DFT results

Crystal; Symmetry; Method; Result
ZrTiCSb; P-6m2; DFT-r2SCAN; "imaginary part of the dielectric constant due to interband transitions at 0.5 eV 46; imaginary part of the dielectric constant due to interband transitions at 0.75 eV 32; imaginary part of the dielectric constant due to interband transitions at 1 eV 30; imaginary part of the dielectric constant due to interband transitions at 1.25 eV 28; imaginary part of the dielectric constant due to interband transitions at 1.5 eV 26; imaginary part of the dielectric constant due to interband transitions at 2 eV 19"
calcium palladium indium silicide (Ca2Pd4InSi3); P-4m2; DFT-r2SCAN; "lightness (L*) 85; a* value -5; CIELAB b* 8; CIELAB chroma 10"